With PET-MAD-S 1.6 (machine-learned potential), we obtain for tetragonal MoRhCu2 in P4/mmm a wavenumber of the lowest-lying optical phonon at the Brillouin zone centre (negative if imaginary) of 108.0 cm-1.
With PBEsol, we obtain for orthorhombic zirconium monogermanide in Cmcm ((001)-plane biaxial strain: -1.5%) a wavenumber of the lowest-lying optical phonon at the Brillouin zone centre (negative if imaginary) of 110.6 cm-1.
Calculations on rhombohedral InGaAl3Sb5 in R3m with PET-MAD-S 1.6 (machine-learned potential) yield a wavenumber of the lowest-lying optical phonon at the Brillouin zone centre (negative if imaginary) of 30.83 cm-1.
With Stillinger-Weber (force field), we obtain for cinnabar-type cadmium(II) telluride a wavenumber of the lowest-lying optical phonon at the Brillouin zone centre (negative if imaginary) of 22.36 cm-1.
With r2SCAN+rVV10, we obtain for trigonal Hf3Ti2SSe9 in P3m1 a wavenumber of the lowest-lying optical phonon at the Brillouin zone centre (negative if imaginary) of 13.28 cm-1.
Calculations on rhombohedral Cd4SSe3 in R3m ((0001)-plane biaxial strain: -1%) with PBEsol yield a wavenumber of the lowest-lying optical phonon at the Brillouin zone centre (negative if imaginary) of 27.00 cm-1.
With HISS, we obtain for FeAsTe in P21/c a wavenumber of the lowest-lying optical phonon at the Brillouin zone centre (negative if imaginary) of 110.4 cm-1.
Calculations on rhombohedral Y6WO12 in R-3 (-1.2% uniaxial strain parallel to [0001]) with r2SCAN yield a wavenumber of the lowest-lying optical phonon at the Brillouin zone centre (negative if imaginary) of 112.8 cm-1.
With PBEsol, we obtain for tetragonal Ti2AgZn in I4/mmm a wavenumber of the lowest-lying optical phonon at the Brillouin zone centre (negative if imaginary) of 148.3 cm-1.
Calculations on Nb2S in P4/nmm (+3% uniaxial strain along [110]) with HSE06+D3(BJ) yield a wavenumber of the lowest-lying optical phonon at the Brillouin zone centre (negative if imaginary) of -65.84 cm-1.
Calculations on tetragonal HfW2VC4 in I4/mmm with PBEsol yield a wavenumber of the lowest-lying optical phonon at the Brillouin zone centre (negative if imaginary) of 109.6 cm-1.
With PET-OMAD-S (machine-learned potential), we obtain for Hg2SeTe in P3m1 a wavenumber of the lowest-lying optical phonon at the Brillouin zone centre (negative if imaginary) of 12.42 cm-1.